{"formula": "Ce2I3Cl3", "sg": "P-6", "xc": "r2SCAN+U", "volume [Å³/atom]": 32.1}
{"formula": "GeSbSe2I", "sg": "#12", "xc": "r2SCAN+rVV10", "volume [Å³/atom]": 28.3}